Dy3CuSiS7 (P63): theory against experiment

### Density
| source | value | notes |
|---|---|---|
| r²SCANh | 5.58 g/cm³ | calculated |
| r²SCAN+rVV10 | 5.64 g/cm³ | calculated |
| DFT (r2SCAN) | 5.57 g/cm³ | calculated |
| expt. | 5.591 g/cm³ | hexagonal, calculated from X-ray cell |